Simulation summary

transition-state theory on ωB97M-V//r2SCAN+rVV10 gives the reaction [C5H7O2]* + Ru(EtCp)2 → EtCp* + [C5H7O2]Ru(EtCp)* (Ru(EtCp)2 = bis(ethylcyclopentadienyl)ruthenium) at a full inhibitor layer of acetylacetone (enol) (bound by Hacac + OH* → C5H7O2* + H2O; 3.6 per nm²) on non-crystalline Al$_{2}$O$_{3}$ with 7.2 surface OH groups per square nanometer (1.11 nm² cell, gas at 10 Pa) (remark: not checked against measurements; a surface atom is drawn up, over an unknown barrier; from a constrained structure, not a true saddle; one patch of a glass that a learned potential made; the slab has a lower form; with estimated vibrations) a log10 of the reaction probability at 250 °C of -42.1. GGA-PBEsol gives the (001) TB in β-Ga$_{2}$O$_{3}$ (remark: not checked against measurements) a γ$_{GB}$ of 0.705 J m-2.